Computed values

DFT-r2SCAN run on monoclinic HfO2, defect pair of a Ta-on-Hf substitution and a H interstitial defect, net spin 0 μB at charge +2 and 1 μB at charge +1, in a metastable form at charge +1 (remark: one charge is never the lowest (negative U); the pair isn't bound at some charges; the host also self-traps holes; such energies were too low in their lab check) finished: vertical emission energy if radiative (hole capture at charge +1) = 2.80 eV
HISS run on alpha-quartz SiO2 (space group P3_221), defect pair of an Al-on-Si substitution and a missing O atom, net spin 0 μB at charge +1 and 1 μB at charge 0, in a metastable form at charge +1 (remark: it has rearranged away from the named sites; one charge is never the lowest (negative U); such values missed their lab check) finished: vertical emission energy if radiative (electron capture at charge +1) = 1.40 eV, vertical photoionization energy (electron release from charge 0) = 7.73 eV, vertical emission energy if radiative (hole capture at charge 0) = 1.25 eV, vertical photoionization energy (hole release from charge +1) = 7.58 eV
DD-r2SCAN run on CuAu-I ordered GaInAs2, Re-on-Ga substitution, net spin 1 μB at charge +1 and 0 μB at charge 0 (remark: such values missed their lab check) finished: vertical emission energy if radiative (electron capture at charge +1) = 0.12 eV, vertical photoionization energy (electron release from charge 0) = 0.26 eV, vertical emission energy if radiative (hole capture at charge 0) = 0.39 eV, vertical photoionization energy (hole release from charge +1) = 0.53 eV
DFT-r2SCAN run on 4H-SiC (space group P63mc), As on Si's site next to a vacancy of Si, on the hexagonal site of Si and the quasi-cubic site of Si, net spin 2 μB at charge +1 and 3 μB at charge 0, in a metastable form at charge +1 (remark: the same atoms are lower as another defect; may be a broken-symmetry spin state; the spin is unsure; such energies were too low in their lab check) finished: vertical emission energy if radiative (electron capture at charge +1) = 2.00 eV, vertical photoionization energy (electron release from charge 0) = 2.47 eV, vertical emission energy if radiative (hole capture at charge 0) = 0.14 eV, vertical photoionization energy (hole release from charge +1) = 0.61 eV
HISS run on ZrHfO4 (space group Pc), Sb-on-Hf substitution, net spin 0 μB at charge -3 and 1 μB at charge -4, in a metastable form at charge -4 (remark: one charge is never the lowest (negative U); the same atoms are lower as another defect; the host also self-traps holes; such values missed their lab check) finished: vertical emission energy if radiative (hole capture at charge -4) = 4.59 eV
DFT-HSE06 run on β-Ga2O3 (space group C2/m), Mo on Ga's site, on the Ga site with 6 O neighbours at a mean 2.00 Å, net spin 1 μB at charge +2 and 2 μB at charge +1 (remark: such energies were too low in their lab check) finished: vertical emission energy if radiative (electron capture at charge +2) = 1.13 eV, vertical photoionization energy (electron release from charge +1) = 3.13 eV
DFT-HSE06 run on baddeleyite (ZrO2), vanadium-on-Zr substitution, net spin 0 μB at charge +1 and 1 μB at charge 0 (remark: such energies were too low in their lab check) finished: vertical emission energy if radiative (electron capture at charge +1) = 2.23 eV, vertical photoionization energy (electron release from charge 0) = 4.55 eV
DFT-r2SCAN run on alpha-Al2O3, Re-on-Al substitution, net spin 2 μB at charge +2 and 3 μB at charge +1 (remark: such energies were too low in their lab check) finished: vertical emission energy if radiative (electron capture at charge +2) = 4.73 eV, vertical photoionization energy (electron release from charge +1) = 6.81 eV, vertical emission energy if radiative (hole capture at charge +1) = 0.34 eV, vertical photoionization energy (hole release from charge +2) = 2.42 eV
DFT-r2SCAN run on rhombohedral LaAlO3 (space group R-3c), vanadium (V, which isn't a vacancy) on Al's site, net spin 2 μB at charge 0 and 3 μB at charge -1 (remark: such energies were too low in their lab check) finished: vertical emission energy if radiative (electron capture at charge 0) = 0.06 eV, vertical photoionization energy (electron release from charge -1) = 1.76 eV, vertical emission energy if radiative (hole capture at charge -1) = 2.63 eV, vertical photoionization energy (hole release from charge 0) = 4.33 eV
DD-r2SCAN run on C (space group Fd-3m), Be on C's site next to O on C's site, net spin 1 μB at charge -1 and 0 μB at charge -2 (remark: such values missed their lab check) finished: vertical emission energy if radiative (electron capture at charge -1) = 0.58 eV, vertical photoionization energy (electron release from charge -2) = 1.07 eV, vertical emission energy if radiative (hole capture at charge -2) = 4.51 eV, vertical photoionization energy (hole release from charge -1) = 5.01 eV
DFT-HSE06 run on wurtzite GaN (space group P63mc), Al on Ga's site next to Li on Ga's site, net spin 1 μB at charge -1 and 0 μB at charge -2 (remark: such energies were too low in their lab check) finished: vertical emission energy if radiative (electron capture at charge -1) = 1.25 eV, vertical photoionization energy (electron release from charge -2) = 2.64 eV, vertical emission energy if radiative (hole capture at charge -2) = 0.57 eV, vertical photoionization energy (hole release from charge -1) = 1.96 eV
DFT-HSE06 run on Si-I, defect pair of a substitutional Al impurity and a substitutional Ga impurity, net spin 0 μB at charge 0 and 1 μB at charge -1 (remark: such energies were too low in their lab check) finished: vertical emission energy if radiative (electron capture at charge 0) = 0.33 eV, vertical photoionization energy (electron release from charge -1) = 0.86 eV, vertical emission energy if radiative (hole capture at charge -1) = 0.28 eV, vertical photoionization energy (hole release from charge 0) = 0.81 eV
DD-r2SCAN run on hexagonal La2O3, Co-on-La substitution, net spin 2 μB at charge -2 and 1 μB at charge -3 (remark: it has rearranged away from the named sites; a lower electronic state was found; the host also self-traps holes; such values missed their lab check) finished: vertical emission energy if radiative (hole capture at charge -3) = 4.43 eV
DD-r2SCAN run on rutile TiO2 (space group P4_2/mnm), Tc-on-Ti substitution, net spin 1 μB at charge +2 and 2 μB at charge +1 (remark: depends on the cell's size; such values missed their lab check) finished: vertical emission energy if radiative (electron capture at charge +2) = 1.18 eV, vertical photoionization energy (electron release from charge +1) = 2.95 eV